{"compound": "HfTaC2", "space_group": "P4/mmm", "system": "(110) surface", "method": "r²SCAN", "surface energy γ [J/m²]": 1.65}
{"compound": "ordered Mg0.5Cd0.5P2", "space_group": "Pc", "method": "r²SCAN", "net magnetization [μB per atom]": 0.00}
{"compound": "211 MAX phase Zr2AlC", "system": "element: Al", "method": "r2SCAN, harmonic", "lowest zone-center optical phonon frequency from r2SCAN (imaginary modes shown as negative) [cm⁻¹]": 69, "highest q = 0 phonon frequency from the analytic part of the r2SCAN dynamical matrix [cm⁻¹]": 566, "lowest wavenumber of the cell-doubling phonons calculated with r2SCAN (negative if imaginary) [cm⁻¹]": 46, "r²SCAN minimum phonon frequency (negative if imaginary, otherwise set to 0) [cm⁻¹]": 0, "highest r2SCAN phonon frequency [cm⁻¹]": 596, "phonon DOS centroid (r2SCAN) [cm⁻¹]": 282}
{"compound": "Y3Zr9Pt9Au3Sb16", "space_group": "R3", "method": "r²SCAN", "E_form [eV atom⁻¹]": -0.89}
{"compound": "K3Ni2SbO6", "space_group": "C2/m", "method": "r2SCAN+U", "net magnetization [μB per atom]": 0.00}
{"compound": "CsAgSiTe3", "space_group": "C2/m", "method": "r2SCAN+rVV10", "net magnetization [μB per atom]": 0.00}
{"compound": "Ca3Mg2Al4Si4P2", "space_group": "C2/m", "method": "r²SCAN", "theoretical VBM–CBM gap [eV]": 0.36}
{"compound": "BaGeAs2", "space_group": "I-42d", "method": "r²SCAN", "modulus of rigidity [GPa]": 20, "modulus of elasticity [GPa]": 53}